Calculated properties

| Formula | Symmetry | Method | Electron work function [eV] |
|---|---|---|---|
| orthorhombic HfCoGe (112) | #62 | r2SCAN | 4.33 |